{"formula": "ZrNbC", "sg": "#189", "xc": "SCAN+rVV10", "average volume per atom [Å^3/atom]": 14.0}
{"formula": "LaGaF6", "sg": "#148", "xc": "DFT (PBEsol)", "remark": "doubtful", "average volume per atom [Å^3/atom]": 18.0}
{"formula": "Pb4SSe2Te", "sg": "R3m", "xc": "DFT (PBEsol)", "average volume per atom [Å^3/atom]": 28.9}
{"formula": "ZrTiNb2N4", "sg": "Pmm2", "xc": "MACE-MPA-0 (machine-learned potential)", "average volume per atom [Å^3/atom]": 10.8}
{"formula": "strontium telluride", "sg": "#194", "case": "at 3 GPa", "xc": "DFT-LDA", "average volume per atom [Å^3/atom]": 33.0}
{"formula": "Cd2Al2O5", "sg": "#160", "xc": "MACE-MPA-0 (machine-learned potential)", "average volume per atom [Å^3/atom]": 12.1}
{"formula": "ScLiS2", "sg": "#156", "xc": "DFT (PBEsol)", "average volume per atom [Å^3/atom]": 19.0}
{"formula": "CaAl2C2", "sg": "P-3m1", "case": "at 2 GPa", "xc": "PET-OMat-S+D3(BJ) (machine-learned potential)", "average volume per atom [Å^3/atom]": 12.6}